Simulation summary

vacuum-separated ZrO2 (100) slab containing 7 cation planes and constructed from the tetragonal structure (space group P42/nmc), indexed on a 3.6 × 3.6 × 5.2 Å cell, bare by r²SCAN+rVV10 (remark: not checked against measurements) => separation of cation layers 1 and 2 (layer 1 outermost, mean of the two faces) 1.270 angstrom, separation of cation layers 2 and 3 (layer 1 outermost, mean of the two faces) 2.210 angstrom, separation of cation layers 3 and 4 (layer 1 outermost, mean of the two faces) 1.699 angstrom
a free-standing (011) film of 8 cation layers cut from monoclinic (P21/c) HfO2, with 3 × (O replaced by 2 F) on each face per 37 Å² cell by r²SCAN+rVV10 (remark: not checked against measurements) => separation of cation layers 1 and 2 (layer 1 outermost, mean of the two faces) 1.698 angstrom, separation of cation layers 2 and 3 (layer 1 outermost, mean of the two faces) 2.067 angstrom, separation of cation layers 3 and 4 (layer 1 outermost, mean of the two faces) 1.536 angstrom, separation of cation layers 4 and 5 (layer 1 outermost, mean of the two faces) 2.124 angstrom
vacuum-separated Hf0.5Zr0.5O2 (100) slab containing 8 cation planes and constructed from the tetragonal structure (space group P42/nmc), indexed on a 3.6 × 3.6 × 5.2 Å cell, Hf and Zr in alternate planes, at +3% biaxial strain, bare by r²SCAN+rVV10 (remark: not checked against measurements; it may have no barrier to the lower form; only metastable) => separation of cation layers 1 and 2 (layer 1 outermost, mean of the two faces) 1.561 angstrom, separation of cation layers 2 and 3 (layer 1 outermost, mean of the two faces) 1.799 angstrom, separation of cation layers 3 and 4 (layer 1 outermost, mean of the two faces) 1.679 angstrom, separation of cation layers 4 and 5 (layer 1 outermost, mean of the two faces) 1.822 angstrom